Computed values

crystal  case  functional  remark  net Bader charge on the adsorbate [e]  work function change on adsorption [eV]
C2H4 on unpassivated, bare Mo(110)  associative (non-dissociative) adsorption at 0.89 nm⁻²  r²SCAN+rVV10  at best metastable, as a reacted form is lower in r2SCAN+rVV10  -0.83  -0.39